Simulation summary

B3LYP-D4/C-PCM predicts that the fourth transition state in the aqueous cleavage of the Si-N bond of Si(NH2)2F-NHSiH3 (a cluster model of silicon nitride) by NH2OH (by its O) (3 further explicit waters, etchant at 1 mol/L, associative path; at this point: H transfer) has a Si–N distance to the leaving group of 1.729 Å and an imaginary-mode frequency ν$_i$ (magnitude) of 888 cm⁻¹. ωB97X-D3(BJ) gives the transition state of the gas-phase reaction Si(CH3)3(NHSi(CH3)3) + Si(NH2)4 → Si(CH3)3(NH2) + Si(CH3)3(NHSi(NH2)3) (singlet path; second reactant: a molecular model of an amino group; surface modeled: silicon nitride) a Si-N distance (longer forming bond) of 2.55 Å and a Si-N Mayer bond order (longer forming bond) of 0.20. B3LYP-D4/C-PCM gives the fourth intermediate in the aqueous cleavage of the Si-N bond of Si(NH2)2F-NHSiH3 (a cluster model of silicon nitride) by NH2OH (by its O) (3 further explicit waters, etchant at 1 mol/L, associative path; at this point: adduct) a Si–N distance to the leaving group of 1.723 Å, a silicon–oxygen distance in the new bond of 1.635 Å and an angle of the new bond relative to the bond to the leaving group of 125 °. B3LYP-D4/C-PCM predicts that the second intermediate in the aqueous cleavage of the Si-N bond of SiF3-NHSiH3 (a cluster model of silicon nitride) by H3PO4 with H3O⁺ (3 further explicit waters, etchant at 1 mol/L, its parts already together, associative path; at this point: adduct) has a Si–N distance to the leaving group of 1.924 Å, a silicon–oxygen distance in the new bond of 1.667 Å and an angle of the new bond relative to the bond to the leaving group of 87 °. B3LYP-D4/C-PCM predicts that the first TS of Si-N bond scission by the H$_2$PO$_4$⁻ ion in aqueous solution (SiF$_3$-N(SiH$_3$)$_2$ cluster model of silicon nitride) (3 further explicit waters, etchant at 1 mol/L, associative path; at this point: Si-O forms) has a Si–N distance to the leaving group of 1.692 Å, an imaginary-mode frequency ν$_i$ (magnitude) of 80 cm⁻¹, an interatomic distance r(Si-O) for the developing bond of 2.286 Å and a ∠(forming bond, bond to LG) of 85 °. ωB97X-D3(BJ) predicts that the transition state of the gas-phase ligand exchange Mo((CH3)3CN)2(N(CH3)2)2 + Si2H6 → MoH((CH3)3CN)2(N(CH3)2) + CH3N(CH3)SiH2SiH3 (on the S = 0 spin surface) has a Si···N separation in the nascent bond of 1.94 Å and a Si–N Mayer bond order (forming bond) of 0.63. ωB97X-D3(BJ) gives the transition state of the gas-phase reaction Si(CH3)3(N(CH3)2) + Si(OH)(OSiH3)3 → Si(OH)(CH3)3 + Si(OSiH3)3(N(CH3)2) (singlet path; second reactant: a molecular model of a lone silanol; surface modeled: silica) a Si···N separation in the nascent bond of 1.85 Å and a Si–N Mayer bond order (forming bond) of 0.80. B3LYP-D4/C-PCM predicts that the second transition state in the aqueous cleavage of the Si-N bond of Si(NHSiH3)2(OH)-NHSiH3 (a cluster model of silicon nitride) by F⁻ (3 further explicit waters, etchant at 1 mol/L, associative path; at this point: H transfer) has a Si–N distance to the leaving group of 1.920 Å and an imaginary-mode frequency ν$_i$ (magnitude) of 946 cm⁻¹.